Simulation summary

When the (10-11) surface of SrMn2F6 (P-31m) (7.0 Å film) is calculated with optB88-vdW, the max. atomic spin moment m_s is 4.616 μB. We ran PBEsol on Fe_Ti (site 2 of 2) in HfTi2SiO8 (Cmm2) (1/4 substitution) (remark: doubtful: the moment doesn't fit the electron count, so bands are partly filled on this k-mesh) and found that its calculated HOMO-LUMO energy gap ΔE_HL is 0.000 eV. When the (010) surface of SrPt2SnAs (P21/m) (6.7 Å film) is calculated with r2SCAN, the density of states within about 0.2 eV of the Fermi energy is 0.558 states/eV per atom. We ran vdW-DF2 on Mg_i^0 in intermetallic CaMgZn2Al (I-4m2) (25 atoms per supercell, pure elements as reference) (remark: doubtful: it includes the strain energy of another functional's geometry) and found that its defect formation enthalpy ΔH_f is 2.29 eV. We ran r2SCAN on V_O^0 (next to 1 Hf and 2 Ti) in hafnium tungsten titanium oxide (HfWTi2O8) (C222) (36 atoms per supercell, pure elements as reference) and found that its defect formation enthalpy ΔH_f is 6.11 eV. When V_Ta^0 in intermetallic Ta2NbWRu2 (Cmmm) (24-atom supercell) is calculated with PBEsol, the density of states within about 0.4 eV of the Fermi energy is 0.503 states/eV per atom. When lanthanum thallium telluride (LaTl5Te4) (C2/m) is calculated with PBEsol, the lowest Γ-point phonon frequency excluding acoustic modes (imaginary reported as negative) is 21.60 1/cm. We ran PET-OMAD-S (machine-learned potential) on intermetallic Ta2Al3 (Fdd2) and found that its E_form is -0.23 eV/atom. Experiment gives Ta2Al3 (phase not stated) a formation enthalpy of -94.6 kJ/mol (298 K, Knudsen effusion mass spectrometry). When intermetallic Ca2MgAu (P4/mmm) is calculated with PET-OMAD-S (machine-learned potential), the polycrystalline shear modulus in the Voigt-Reuss-Hill approximation is 17.48 GPa, the isotropic Young's modulus in the Voigt–Reuss–Hill (VRH) scheme is 45.01 GPa, the second-order elastic constant C11 is 58.59 GPa, the second-order elastic constant C12 is 27.91 GPa, the second-order elastic constant C13 is 28.94 GPa and the second-order elastic constant C33 is 37.39 GPa. We ran HSE06 on the (001) face of lithium cadmium borate (P-1) (5.5-Å-thick slab) and found that its mean NN distance is 1.578 Å, its film thickness (nucleus to nucleus) is 3.348 Å and its shortest nearest-neighbor distance is 1.362 Å. We ran TM on the (001) face of intermetallic RhPt8Al2 (C2/m) (11.8-Å-thick slab) and found that its WF is 4.80 eV. We ran rMS-RPBEl on D019 Ti3Sn (P63/mmc) and found that its density of states within about 0.4 eV of the Fermi energy is 1.146 states/eV per atom. When a neutral Hf-on-Ga antisite in HfCo2Ga (Fm-3m) (32-atom cell, from the pure elements) is calculated with r2SCAN, the defect formation enthalpy ΔH_f is 0.59 eV. We ran r²SCAN+D3(BJ) on Te_Pt in 1T-platinum diselenide (1/9 substitution) and found that its substitutional energy is 1.82 eV. When BaIr2Sn2 (Cmme) is calculated with optB88-vdW, the density of states within about 0.4 eV of the Fermi energy is 0.606 states/eV per atom. When Nb2MoSe2Te4 (P3m1) is calculated with rVV10, the lattice parameter a is 3.585 Å and the c-axis lattice parameter is 21.39 Å. When the (010) surface of In5NP2As2 (Cm) (8.2 Å film) is calculated with BEEF-vdW, the E_vac − E_VBM is 5.34 eV. When C_N (next to 6 Mo) in titanium molybdenum nitride (TiMo3N4) (P6_3/mmc) (C doping level: 4.17%) is calculated with PBEsol, the density of states within about 0.4 eV of the Fermi energy is 0.439 states/eV per atom. When Nb_Si in monoclinic strontium orthosilicate (1/4 substitution) is calculated with AM05 (remark: doubtful: it includes the strain energy of another functional's geometry), the substitutional energy is 3.54 eV. When the (010) surface of Sc4BBrCl4 (C2/m) (7.1 Å film) is calculated with vdW-DF3-opt2, the WF is 3.17 eV. We ran r²SCAN-L on NaCl-type cerium monoxide and found that its density of states within about 0.2 eV of the Fermi energy is 1.131 states/eV per atom and its ⟨v_F⟩ is 1.756 10⁵ m/s. We ran PBEsol on a neutral S interstitial in La6GeAs3S2 (P-1) (36-atom cell, from the pure elements) and found that its defect formation enthalpy ΔH_f is -0.65 eV. When the (001) surface of BeTlCl3 (C2/m) (10.5 Å film) is calculated with HSEsol, the E_vac − E_CBM is 2.53 eV. When TaRuPt2 (P4/mmm) is calculated with AM05, the density of states within about 0.4 eV of the Fermi energy is 0.535 states/eV per atom.